Calculated properties

tungsten telluride WTe2, selenium on the tellurium site in a sheet, 1 in 24 / HSEsol / calculated largest energy gap near the Fermi level 1.753 eV / calculated occupied-unoccupied gap 1.753 eV
rock-salt MgS (Fm-3m, #225), selenium on the sulfur site, 1 in 27 / PBE / calculated largest energy gap near the Fermi level 2.685 eV / calculated occupied-unoccupied gap 2.685 eV
SnGe2N4 (Pm, #6), neutral germanium-on-tin antisite (site 2 of 2), 28-atom cell / HSE06@PBE / calculated largest energy gap near the Fermi level 2.222 eV / calculated occupied-unoccupied gap 2.222 eV
sodium indium tungsten oxide NaInW2O8 (P2, #3), neutral oxygen-site vacancy (site 4 of 4), 24-atom cell / HSE06+D3(BJ)-ATM / calculated largest energy gap near the Fermi level 3.001 eV / calculated occupied-unoccupied gap 3.001 eV